DFT results

triclinic BiAs2S4 [P1, No. 1] / r2SCAN+rVV10 / elastic constant (C24) -4.8 GPa / elastic constant (C25) 3.2 GPa / elastic constant (C26) -1.1 GPa / elastic constant (C34) -6.0 GPa / elastic constant (C35) 10.2 GPa / elastic constant (C36) 1.3 GPa
tetragonal AlFeNi2 [I4/mmm, No. 139] / r²SCAN / energy of formation -0.3 eV/atom
Cs5OCl2F [Cmc21] / r2SCAN+rVV10 / mean Bader charge (Cs) 0.81 e / mean Bader charge (O) -1.46 e / mean Bader charge (Cl) -0.86 e / mean Bader charge (F) -0.88 e
tetragonal Cd2PoSe [P-4m2, No. 115] / r2SCAN+rVV10 / nearest neighbours (Cd–Se) 2.68 Å / nearest neighbours (Cd–Po) 2.87 Å
ScNb2Ru3 [P4/mmm] / r²SCAN / magnetisation 0.029 T / spin polarisation at Fermi level 32 %
orthorhombic Ag5CuPd2 [Pbam, No. 55] / r²SCAN / nearest neighbours (Pd–Cu) 2.75 Å / nearest neighbours (Pd–Ag) 2.77 Å / nearest neighbours (Ag–Ag) 2.79 Å
Mo3Se2S4 [P-6m2] / r2SCAN+rVV10 / electron mass (in the ab plane) 0.44 m_e
monoclinic AlCuGe2S6 [C2/c, No. 15] / r²SCAN / energy above hull 95 meV/atom / cohesive energy 3.83 eV/atom / density 3.21 g/cm³
tetragonal Pt2MnNb [P4/mmm, No. 123] / r²SCAN / nearest neighbours (Nb–Mn) 2.77 Å / nearest neighbours (Pt–Pt) 2.77 Å
Pu2H3Cl [P-3m1] / r²SCAN / wavelength (dip in reflectance) 390 nm / reflectance (dip in reflectance) 15 %
hexagonal Eu7Cl2F12 [P-6, No. 174] / r²SCAN / mean electron mass 0.61 m_e
monoclinic BiCeK2S4 [P2/m, No. 10] / r2SCAN+rVV10 / net moment 0.1 μB/atom
CaSnF6 [P312], 119Sn Mössbauer spectrum / r²SCAN / isomer shift against CaSnO3 or SnO2 (Sn) -0.34 mm/s / quadrupole splitting (Sn) 0.19 mm/s / field gradient Vzz (Sn) -2.27 ×10²¹ V/m² / field gradient's asymmetry (Sn) 0.00
tetragonal Au2AgCuPd4 [P4/mmm, No. 123] / r²SCAN / states at the Fermi level 0.49 per eV per atom
Hf2FeGe2 [C2/m] / r²SCAN / states at the Fermi level per eV per atom of its element (Hf 5d) 0.50 / states at the Fermi level per eV per atom of its element (Fe 3d) 0.69 / states at the Fermi level per eV per atom of its element (Ge 4s) 0.008 / states at the Fermi level per eV per atom of its element (Ge 4p) 0.094
orthorhombic Al4NiCoY2 [Amm2, No. 38] / r²SCAN / mean Bader basin volume (Y) 16.1 Å³ / mean Bader basin volume (Co) 28.0 Å³ / mean Bader basin volume (Ni) 26.9 Å³ / mean Bader basin volume (Al) 13.7 Å³
orthorhombic PtZrLi [Cmcm, No. 63] / r²SCAN / absorption of a small sphere in water (400 to 700 nm) 21 μm²/μm³ / absorption of a small sphere in water (700 to 1350 nm) 6.0 μm²/μm³
triclinic C19H15FeNO3 [P-1, No. 2] / r2SCAN+rVV10 / energy above hull 317 meV/atom / cohesive energy 5.15 eV/atom / density 1.65 g/cm³
CsRb2Na3I6 [C2/m] / r2SCAN+rVV10 / quadrupole coupling size (Rb) 7.60 MHz / highest NQR line (Rb) 3.81 MHz
orthorhombic BiSeCl [Pnma, No. 62] / HSE / calculated band gap 2.5 eV
orthorhombic InCuPt14 [Amm2, No. 38] / r²SCAN / electrons per atom (filled shells, In 5p) 2.2 / band centre from the Fermi level (filled shells, In 5p) -4.84 eV
monoclinic AlBiBaO4 [P21/m, No. 11] / r²SCAN / electron mass (along a) 0.50 m_e / electron mass (along b) 0.83 m_e / electron mass (normal to the ab plane) 9.5 m_e
orthorhombic Zr3CSb [Cmcm, No. 63] / r²SCAN / nearest neighbours (Zr–C) 2.32 Å / nearest neighbours (Zr–Sb) 2.93 Å
cubic SnCoTcHf [F-43m, No. 216] / r²SCAN / interband ε2 (0.5 eV) 10 / interband ε2 (0.75 eV) 9.6 / interband ε2 (1 eV) 15 / interband ε2 (1.25 eV) 39 / interband ε2 (1.5 eV) 34 / interband ε2 (2 eV) 25
rhombohedral SnTi6N [R-3m, No. 166] / r²SCAN / volume 16 Å³/atom
Sr2CuRuO6 [I4/m] / r²SCAN / bulk over shear modulus 2.10 / longitudinal sound speed 6.15 km/s / transverse sound speed 3.32 km/s / mean sound speed 3.70 km/s / Debye temperature 481 K / minimum lattice thermal conductivity 1.4 W/(m K)
monoclinic TaTiTe4 [P2/m, No. 10] / r2SCAN+rVV10 / field gradient Vzz (Ti) -3.61 ×10²¹ V/m² / field gradient's asymmetry (Ti) 0.13 / quadrupole coupling size (Ti) 21.5 MHz / highest NQR line (Ti) 4.61 MHz / field gradient Vzz (Ta) -18.1 ×10²¹ V/m² / field gradient's asymmetry (Ta) 0.18
Li5HF4 [R-3m] / HSE / calculated band gap 6.5 eV
rhombohedral Hf4InTe8 [R-3m, No. 166] / r2SCAN+rVV10 / states at the Fermi level 0.34 per eV per atom
hexagonal EuKO2 [P63/mmc, No. 194], 151Eu Mössbauer spectroscopy / r²SCAN / isomer shift against EuF3 (Eu) 1.5 mm/s
trigonal In2Ag2MgLa [P-3m1, No. 164] / r²SCAN / reflectance (450 nm) 50 % / reflectance (550 nm) 51 % / reflectance (633 nm) 49 % / reflectance (650 nm) 49 %
Bi2MoO6 [Pbca] / r2SCAN + spin-orbit coupling / r2SCAN gap with the coupling 0.50 eV; vs measured: Bi2MoO6 (Pca21): band gap = 2.8 eV